| Crystal | Case | Theory | Remark | Quadrupole coupling C_Q of ⁷¹Ga [MHz] | Field-gradient asymmetry η |
|---|---|---|---|---|---|
| amorphous Ga-Zn oxide (Ga:Zn = 2:1) | Ga atom (bonded to 4 O and 1 H; to 5 O without the defect; 1.75 Å from the defect) at an O vacancy holding two H (charge +2; as one H on metal and a hydroxyl; the missing O was bonded to 2 Ga and 1 Zn; nearest metals Ga at 1.8 Å, Ga at 1.9 Å, Zn at 3.2 Å, Ga at 3.4 Å and Ga at 3.5 Å) | r²SCAN | such values missed their lab check; a learned potential made the glass | 16.8 | 0.41 |